Computed values

monoclinic hafnium oxide, interstitial oxygen (Oᵢ), total spin moment of 1 μB in the -1 charge state and 0 μB in the -2 charge state | r²SCAN (remark: one charge is never the lowest (negative U); the host also self-traps holes; from an extrapolated curve; such barriers missed their lab check, and real ones can be far lower) | classical h⁺ capture barrier (CCD curve crossing, q_initial = -2) 0.00 eV | Eb (Marcus), hole capture, q = -2 0.00 eV